- InGaZnO<sub>4</sub> (#10), defect pair of interstitial oxygen and aluminum incorporated on the zinc sublattice, Ga and Zn ordered in rows, charge 0, spin 1/2, about C1 symmetry, nucleus: Zn with 5 O at 2.00 to 2.22 Å, 2.38 Å from the atom with the most spin: DFT-HSE06 (remark: this charge is never the stable one; the isotropic part lacks core polarization) isotropic part of the zinc-67 hyperfine coupling -7.85 MHz, b(⁶⁷Zn) (hyperfine convention A∥ = a + 2b) 1.50 MHz
- amorphous organosilica (SiCOH) with a quarter of its siloxane linkages replaced by Si-CH<sub>2</sub>-Si (represented by Si<sub>32</sub>C<sub>16</sub>O<sub>48</sub>H<sub>32</sub>), one CH4 molecule, at one cell's lowest site, centred 3.17 Å from the nearest atom of the undisturbed glass, closest contact H to H 2.69 Å, at rest: r²SCAN+rVV10 (remark: the glass is a bond-switching model) highest harmonic vibrational wavenumber of the guest in the rigid glass 3130 cm-1, 2nd highest harmonic frequency of the guest (host atoms fixed) 3120 cm-1, 3rd highest guest harmonic frequency in the frozen-host approximation 3120 cm-1, 4th highest harmonic normal-mode frequency of the gas species with the glass network fixed 3000 cm-1, 5th highest harmonic normal-mode frequency of the gas species with the glass network fixed 1540 cm-1, 6th highest harmonic normal-mode frequency of the gas species with the glass network fixed 1540 cm-1
- SiH(SiH<sub>3</sub>)<sub>2</sub>-Cl + HF<sub>2</sub>⁻ (Si-Cl cleavage in water, cluster model of halogen-etched Si), 3 further explicit waters, etchant at 1 mol/L, associative path: LC-ωPBE-D3(BJ)/SMD//B3LYP-D4 (remark: this method missed its lab check; the change with temperature is unreliable; rough, as its top isn't a saddle) log10 k (Eyring, per bond, k in s⁻¹, 80 °C, 1 M etchant) 5.6
- Si, defect pair of a substitutional indium dopant and a substitutional boron dopant, charge -1, spin 1/2, about C3v symmetry, nucleus: Si with 4 Si at 2.35 to 2.36 Å, 6.25 Å from the atom with the most spin, mean of 3 alike: r²SCAN on HSE06 geometries site spin magnetisation (Voronoi-cell integration) 0.019 electrons
- gaseous TeMe(SiH3)⁺, doublet, cation of: methyl(silyl)tellurium: ωB97X-D3(BJ) zero-point energy E<sub>ZP</sub> 1.689 eV
- α-cristobalite SiO2(101) with 4.9 single silanols per nm², band of the bend of CH bonded to two C (mixed with the C-C stretch of CH bonded to two C; the highest in wavenumber of 7 such; one mode per cell) at the reacting site after the step O-H* + SiPh(OMe)3 → O-SiPh(OMe)2* + MeOH, 1.6 nm² cell: DFT-PBEsol (remark: such values missed their lab check in r2SCAN+rVV10; the product may have lower forms) harmonic wavenumber 1415 cm-1
- a free-standing (100) film of 8 cation layers cut from tetragonal (P42/nmc) Hf0.5Zr0.5O2, indexed on a 3.6 × 3.6 × 5.2 Å cell, Hf and Zr in alternate planes, with 3 H2O taken up on each face per 37 Å² cell: r²SCAN+rVV10 (remark: not checked against measurements; it may have no barrier to the lower form; only metastable) energy with respect to the bulk monoclinic (P21/c) phase and isolated H<sub>2</sub>O at 0 K 47.8 meV per cation, ΔE above the lowest-energy configuration found for the same film 14 meV per cation
- CoSi2 (Fm-3m), free-standing 1.84 nm thick (111) film, 18 atomic layers, both faces Si-terminated and cut 0.77 Å above the next Co layer, with 8.2 F atoms/nm² adsorbed in an ordered layer on the top face, 300 K, current along [1-21]: PBEsol on rescaled r²SCAN geometries (remark: not checked against measurements; partly reconstructed from the ideal cut) conductance per unit width in the ballistic limit (Fermi energy shifted by -0.2 eV) 16.8 G₀/nm, conductance per unit width in the ballistic limit (Fermi energy shifted by -0.1 eV) 16.4 G₀/nm, conductance per unit width in the ballistic limit (Fermi energy shifted by +0.1 eV) 15.2 G₀/nm, conductance per unit width in the ballistic limit (Fermi energy shifted by +0.2 eV) 14.1 G₀/nm
- H<sub>2</sub>SO<sub>4</sub>-facilitated water attack on cluster-modeled SiO<sub>2</sub> (Si(OH)<sub>2</sub>F-OSiH<sub>3</sub>) with Si-O bond rupture in an aqueous medium, 3 further explicit waters, etchant at 1 mol/L, its parts already together, associative path: ωB97M-V/SMD//B3LYP-D4 (remark: this method missed its lab check) ΔG<sub>TS4</sub> relative to the sum of the isolated reactants (Si-O scission, T = 25 °C) 63.7 kJ mol⁻¹, ΔG<sub>PC</sub> relative to isolated reactants (T = 25 °C) 32.5 kJ mol⁻¹
- the gas-phase dissociation WF6(NHMe2) → WF5(NHMe2) + F: r²SCAN-D4//ωB97X-D3(BJ) (remark: not checked against measurements) BDE at 0 K 4.35 eV
- bare Cu(111), ordered monolayer of the phosphonic acid C12H11O3P (R-PO(OH)2 → RPO3H* + ½ H2, R = biphenyl-4-yl), 3.64 molecules per nm², 1 per cell: rev-vdW-DF2 (remark: this kind of calculation missed its lab check; such changes were mostly too negative) change in work function after coating (Δφ) -0.99 eV
- Cu vacancy on Al-terminated C2/m CuAl(11-1), top atoms shifted to the lowest form found in the cut's own cell, cell with β = 125°: RPBE + transition-state theory with r²SCAN vibrations (remark: the same calculation in r2SCAN missed its lab check on pure metals' adatoms; its lowest form is Al vacancy plus Al on Cu's site; a lower path may exist; this form of the face wouldn't be stable in equilibrium) log10 D<sub>defect</sub> (cm²/s) at 300 °C, ⊥ [1-10] -16.3